Computed values

Compound  Symmetry  Case  Theory  Result  measured
Hf2N2Te  P63/mmc  -  r2SCAN  cell volume per atom 17 Å^3/atom  -
trigonal Zr3Be2PbSi2Bi  P3m1  -  r2SCAN  cell volume per atom 19 Å^3/atom  -
orthorhombic TaSeS  Pnma  -  r²SCAN+rVV10  shear modulus of elasticity 30 GPa; Young's modulus 75 GPa  -
Lu2Ti2O5Se2  Cmmm  -  r2SCAN  net magnetization 0.0 μ_B/atom  -
orthorhombic Yb6Cu22Zn  Immm  -  r2SCAN  net magnetization 0.0 μ_B/atom  -
trigonal Ti4Co7Ge  P-3m1  -  r2SCAN  cell volume per atom 13 Å^3/atom  -
Fe5Co4Ge  Cmmm  -  r2SCAN  cell volume per atom 12 Å^3/atom  -
(100)-oriented tetragonal Ca6NiAu5 surface  P4/mmm  non-spin-polarized  r2SCAN  γ_surf 0.7 J/m2  -
perovskite barium stannate  -  -  PBEsol  ρ 7.21 g/cm^3; formation energy ΔE_cp relative to the most competing phases -29 meV per atom  density 7.23 g/cm³ (cubic, calculated from lattice constant)
tetragonal iron(III) tantalate (FeTaO4)  I4_1md  -  HSE06  E_f -2.4 eV atom⁻¹  -
triclinic Ag23PbHgO4(PO4)7  P1  -  r²SCANh  calculated band-gap energy 1.1 eV  -
trigonal Ba3SbTe  P3m1  -  r²SCAN+rVV10  layer exfoliation energy 30.8 meV Å⁻²; non-dispersion part of the exfoliation energy 26.0 meV Å⁻²  -
TlLaMo2O8  I-4  neutral Tl vacancy, Tl-rich  r2SCAN  formation energy 2.3 eV  -
Mn4Ni9Hg6  P4/m  -  r2SCAN  cell volume per atom 15 Å^3/atom  -
rhombohedral Ca3GeTe4  R3m  -  r²SCAN+rVV10  net magnetization 0.0 μ_B/atom  -
monoclinic ZnPtTe4  P2/m  -  r²SCAN+D4  cell volume per atom 25 Å^3/atom  -